According to r2SCAN+SOC, the neutral sulfur vacancy (site 6 of 6) in monoclinic ordered Hg0.125Zn0.875S0.75Se0.25 in Cm (32-atom cell, from the pure elements) (remark: doubtful: it includes the strain energy of another functional's geometry) has an energy of formation of 4.1 eV.
According to r2SCAN, orthorhombic Ru5Rh in Pmm2 has a D(E) averaged from about 0.4 eV below to about 0.4 eV above E_F of 0.847 states/eV per atom.
At the LDA level, the trigonal TlGaPAs(11-20) surface in P3m1 (4.1 Å film) (remark: doubtful: it includes the strain energy of another functional's geometry) shows a γ_surf of 0.5 J/m^2.
According to r2SCAN, the gamma-TiCu(100) surface in P4/nmm (9.4 Å film) has a work function Φ of 3.6 eV.
According to r2SCAN, the (110) surface of chalcopyrite AgGaSe2 in I-42d (8.4 Å film) has a γ_surf of 0.3 J/m^2.
At the LDA level, trigonal Zn6P3Br2Cl in P31m shows a heat of formation of -0.4 eV atom⁻¹.
At the PBE level, substitutional tungsten on the tantalum site in rhombohedral HfTaC2 in R-3m (25% W) shows a lattice parameter a of 3.204 Å, a lattice parameter c of 15.78 Å, a mean dopant–neighbour distance over the 6 closest atoms of 2.231 Å and a change in average atomic volume of -1.030 %.
According to r2SCAN+rVV10, an ultrathin sheet of rhombohedral Sb2Te3 in R-3m (3 layers) has an ionisation energy of 4.6 eV.
At the LDA level, an ultrathin sheet of BiSc3Se2Te4 (remark: doubtful) shows an ionisation energy of 5.9 eV.
At the PBE+D3 level, rhombohedral PbCdS2 in R-3m shows a volume of 23 Å3/atom.
According to MACE-MPA-0 (machine-learned potential), monoclinic ordered GeS0.75Se1.25 in C2 has a heat of formation of -0.3 eV atom⁻¹.
At the PBEsol level, the (100) surface of Ti5VN6 in C2/m (12.6 Å film) shows a γ_surf of 1.3 J/m^2.
At the r2SCAN+D4 level, neutral interstitial carbon in Ag (27-atom cell) (remark: doubtful: the k-mesh, or the interpolation on it, may be too coarse) shows a D(E) averaged from about 0.4 eV below to about 0.4 eV above E_F of 0.304 states/eV per atom.
At the HSE06 level, the β-Si3N4(0001) surface (7.3 Å film) shows an ionisation energy of 6.6 eV.
At the HSE06@PBE level, the rhombohedral ordered SnSe0.5Te0.5(11-20) surface in R-3m (8.7 Å film) shows a computed bandgap energy of 1.1 eV.
At the PBEsol level, substitutional antimony on the phosphorus site in tetragonal LiFeP in P4/nmm (1 in 8) shows an energy of substitution of 1.8 eV.
According to PBEsol, the CsGaS2-mC16(001) surface in C2/c (8.3 Å film) (remark: doubtful: it includes the strain energy of another functional's geometry) has a γ_surf of 0.5 J/m^2.
According to HSE06@PBE, the hexagonal CdTe(11-20) surface (14.0 Å film) has an ionisation energy of 5.8 eV. Experimentally, CdTe (F-43m) has an ionisation energy of 5.7 eV.
At the PBE level, a slab model of the (110) surface of Al2Cu (about 8 Å thick, with In for the outermost Al) shows an average nearest-neighbor distance of 2.515 Å, a separation of the outermost nuclei along the surface normal of 6.921 Å and a nearest-neighbour distance from a substitution site to the rest of the slab of 2.584 Å.
According to LDA, the orthorhombic CoNiSi4(100) surface in Pmmn (5.7 Å film) has a work function Φ of 5.1 eV.
According to LDA, rhombohedral CoNiTi2O6 in R3 (remark: doubtful: it includes the strain energy of another functional's geometry) has a heat of formation of -2.4 eV atom⁻¹.
According to r2SCAN, a neutral Mo-on-Zr antisite in ZrMoS4 in P-6m2 (54-atom cell) has a D(E) averaged from about 0.4 eV below to about 0.4 eV above E_F of 0.197 states/eV per atom.
At the rev-vdW-DF2 level, epsilon-GaTe shows a lattice parameter a of 4.109 Å, a lattice parameter c of 16.77 Å, a crystal density of 5.344 g cm⁻³, an average nearest-neighbor distance of 2.572 Å and an average interlayer spacing of 8.386 Å. Experiment gives GaTe (monoclinic, C2/m) a density of 5.44 g/cm³.
According to BLYP, Au2O3 in Fdd2 (remark: doubtful: it includes the strain energy of another functional's geometry) has a heat of formation of 0.0 eV atom⁻¹. Experimentally, Au2O3 (Fdd2) has a formation enthalpy of -12.98 kJ/mol (298 K).
According to PET-MAD-S 1.6 (machine-learned potential), the neutral magnesium vacancy in cubic Mg3Cu3As4 in P-43m (40-atom cell, from the pure elements) has an energy of formation of 2.0 eV.
At the r2SCAN level, the rhombohedral TiHfCN(11-20) surface in R3m (6.3 Å film) (remark: doubtful) shows a D(E) averaged from about 0.2 eV below to about 0.2 eV above E_F of 0.395 states/eV per atom.
At the PBE+D3(BJ) level, P substituting for S in ZrSnSSe3 in P3m1 (1 in 4) shows an energy of substitution of 2.3 eV.
At the PBE level, a slab model of the (001) surface of Cr (about 10 Å thick, with Ni for the outermost Cr) (remark: doubtful) shows a work function Φ of 4.6 eV.
According to PBEsol, monoclinic ordered Si0.75Ge0.25O2 in C2 has an excess enthalpy over a mechanical mixture of P41212 SiO2 and P41212 GeO2 of 6.799 meV/atom.
At the AM05 level, a neutral V vacancy in A15 V3Si in Pm-3n (32-atom cell) (remark: doubtful) shows a D(E) averaged from about 0.4 eV below to about 0.4 eV above E_F of 1.090 states/eV per atom.
According to PW91, a slab model of the (110) surface of GaP (about 12 Å thick, with N for the outermost P) has a work function Φ of 4.8 eV.
At the LDA level, the (110) surface of Ti2CN in P4/mmm (10.6 Å film) shows a D(E) averaged from about 0.2 eV below to about 0.2 eV above E_F of 0.322 states/eV per atom.